Calculated properties

* a-Al2O3 (7.2 OH/nm²), full inhibitor layer of (diethylamino)trimethylsilane (bound by SiMe3(NEt2) + H* → SiC3H9* + C4H11N), 2.7 molecules per nm² in a 1.11 nm² surface cell: r2SCAN+rVV10 (remark: one patch of a glass that a learned potential made; the slab has a lower form; this layer may not form) HOMO level of the slab relative to vacuum -6.38 eV, vacuum-referenced conduction band minimum (CBM) of the slab -2.15 eV
* bare a-HfO2, surface area of 1.19 nm² per cell: r2SCAN+rVV10 (remark: one patch of a glass that a learned potential made) slab VBM vs. vacuum -7.09 eV, lowest unoccupied state of the slab, referenced to the vacuum level -2.80 eV